formula, symmetry, system, theory, remark, result
hexagonal ZnCuAs, P63mc, +2.4% biaxial strain in the (11-20) plane, HSE, -, V/N 18.7 Å³/atom
rhombohedral Zn3Mg2SSe4, R3m, -1.6% biaxial strain in the (10-10) plane, r²SCAN+D3(BJ), -, computed minimum direct band gap 2.222 eV
monoclinic SiC3O8, C2, -, N12, doubtful: it includes the strain energy of another functional's geometry, formation energy referenced to the P1 phases of SiO2 and CO2 29.75 meV/atom
monoclinic IrNiCo2Zr2, C2/m, -, optB86b-vdW, doubtful: it includes the strain energy of another functional's geometry, formation enthalpy -0.52 eV per atom
tetragonal SnPt5Sb, P4/mmm, -, PET-OMat-S (machine-learned potential), -, K_0 171 GPa
BiAg2GaS4, I-4, -, r²SCAN, doubtful, conduction-band effective mass 0.72 m_e
InAlPSb, R3m, -, SOGGA, "doubtful: differences from other cells or methods may come from unequal k-meshes, smearings or other settings", lowest ω_opt(Γ) (< 0 if imaginary) 27.35 cm⁻¹
tetragonal InZn2Hf3, P4/mmm, -, GGA-PBEsol, -, "second-order elastic constant C33 156.6 GPa; second-order elastic constant C44 78.66 GPa; Drude plasma energy ħω_p averaged over directions 4.373 eV; ħω_p,ab 4.813 eV; c-axis Drude plasma frequency 3.322 eV; orientationally averaged ρλ figure of merit 11.92 10⁻¹⁶ Ω m²"
rhombohedral Be3CdS4, R3m, at 0.5 GPa, GGA-PBEsol, -, V/N 16.3 Å³/atom
SrLaAu2P2, P-3m1, on the lattice of SrLaPt2P2, GGA-PBEsol, -, mean density of states in a window of roughly ±0.2 eV centred on E_F 0.376 states/eV per atom
tetragonal CdRb2F2Br2, I4/mmm, -, WC, without LO-TO splitting, maximum zone-center phonon frequency (no LO-TO splitting) 293 cm⁻¹
CaZrO3, R3c, -, r²SCAN, without LO-TO splitting, maximum zone-center phonon frequency (no LO-TO splitting) 770 cm⁻¹